Cd3 S1 Se2 [Cm, monoclinic], uniaxially strained by -0.5% along [001]
functional: Stillinger-Weber (force field)
strain-induced change in total energy: 0.206 meV per atom
applied uniaxial stress (σ > 0 for tension): -0.515 GPa

Al1 Ga1 [R$\bar{3}$m, rhombohedral], ε$_{biax}$ = -2% in the (0001) plane
functional: rSCAN
remark: doubtful: the k-mesh, or the interpolation on it, may be too coarse
strain-induced change in total energy: 2.673 meV per atom
⟨σ$_{∥}$⟩ (tension positive): 1.083 GPa

Cd1 Cs2 O3 Zn1 [Pc, monoclinic], +3% (100) biaxial strain, out-of-plane dimension fixed
functional: SevenNet-l3i5+D3(BJ) (machine-learned potential)
strain-induced change in total energy: 13.89 meV per atom
⟨σ$_{∥}$⟩ (tension positive): 3.555 GPa

lead metastannate [Amm2, orthorhombic], +2.25% (010) biaxial strain, out-of-plane dimension fixed
functional: PBEsol
strain-induced change in total energy: 11.54 meV per atom
⟨σ$_{∥}$⟩ (tension positive): 6.016 GPa

w-boron nitride, ε$_{biax}$ = +1.6% in the (10$\bar{1}$0) plane
functional: r2SCAN+D3(BJ)-ATM
strain-induced change in total energy: 9.664 meV per atom
⟨σ$_{∥}$⟩ (tension positive): 15.96 GPa

Ag2 K2 Se1 Te1 [P4mm, tetragonal], uniaxially strained by +1.6% along [001]
functional: PET-OMat-S+D3(BJ) (machine-learned potential)
strain-induced change in total energy: 0.825 meV per atom
applied uniaxial stress (σ > 0 for tension): 0.611 GPa

Al1 Ga3 O6 [Cm, monoclinic], uniaxially strained by +1.5% along [001]
functional: GFN1-xTB (tight binding)
strain-induced change in total energy: 0.927 meV per atom
applied uniaxial stress (σ > 0 for tension): 1.703 GPa

L10 NiFe, +3% (110) biaxial strain, out-of-plane dimension fixed
functional: MEAM (force field)
strain-induced change in total energy: 23.21 meV per atom
⟨σ$_{∥}$⟩ (tension positive): 10.01 GPa